Formula & Space group & Functional & Remark & ΔE_mix vs. I41md SiGeO4 and I41md SnGeO4 [meV atom⁻¹] \\
\hline
SnSiGe2O8 & Imm2 & DFT (PBE) & doubtful: it includes the strain energy of another functional's geometry & 35.52 \\